amorphous GeSe, reaction Ge-Se + NH3 → Ge-NH2 + H-Se of one molecule with one Ge-Se bond, at one 2.43 Å bond picked for a low transition state, with the attacked Ge bonded to 2 Se and 2 Ge, and the leaving Se to 2 Ge at an angle of 94° to the bond, at the transition state by r²SCAN+rVV10 (remark: a learned potential made the glass; the highest of 2 saddles) → Bader charge on the attacked Ge atom 0.78 e, net Bader charge on the departing Se -0.24 e, q_Bader(N of the molecule) -1.34 e, net atomic charge of the transferred H from Bader analysis 0.07 e